Simulation summary

PBEsol0 run on Bi₃AsS₃Te₃ [#6], in the unit cell of Bi₃SbS₃Te₃ finished: calculated bandgap energy = 1.21 eV
r2SCAN meta-GGA run on SnSc₄O₈ [#12] finished: theoretical density = 4.299 g/cm3, average nearest-neighbor distance ⟨dNN⟩ = 2.038 angstrom, unit cell dimension a = 11.90 angstrom, b-axis length = 3.173 angstrom, unit-cell edge length c = 10.34 angstrom, conventional unit cell angle β = 122.4 °
GGA-PBEsol run on YSc3Ag4 [P4/mmm] finished: c33 = 112.2 GPa, c44 = 41.33 GPa, Poisson's ratio νH in the Hill approximation = 0.345, speed of sound (longitudinal, polycrystalline) = 4.347 km/s, polycrystalline shear wave velocity = 2.114 km/s, elastic Debye temperature θD = 259.3 K
RS-DDH run on Mg₄Rb₂KCsAs₄ [#107] finished: calculated bandgap energy = 2.02 eV
DFT-LDA run on GaTiB [#187] finished: elastic Debye temperature θD = 630.1 K
r2SCAN meta-GGA run on GaCuK₂F₆ [#12] finished: average K-site bond length (4 nearest neighbors) = 2.553 angstrom
GGA-PBEsol run on NiLaGe [#187] finished: enthalpy of formation = -0.72 eV/atom
mBEEF run on BaRh3B2 [P6/mmm] finished: volume = 13.9 A^3/atom